First-principles data

Within HISS, the (110) surface of LiNi2Si (space group Fm-3m) (3.9 Å film) (remark: doubtful: it includes the strain energy of another functional's geometry) is found to have a specific surface energy of 1.1 J/m². the (110) orthorhombic Cd₂HgSSe₂ surface (space group Cmc2₁) (12.8-Å-thick slab) was studied in HSE06, where its specific surface energy equals 0.2 J/m². A (10-10)-oriented surface of hexagonal hafnium molybdenum nitride (HfMo₂N₃) (space group P6₃22) (8.7-Å-thick slab) was studied in HSE06 (remark: doubtful: it includes the strain energy of another functional's geometry), where its specific surface energy equals 2.5 J/m². Within MACE-MPA-0 (machine-learned potential), a (010)-oriented surface of monoclinic zirconium molybdenum silicide (Zr₂Mo₃Si₄) (space group P2₁/c) (6.7-Å-thick slab) is found to have a specific surface energy of 2.4 J/m².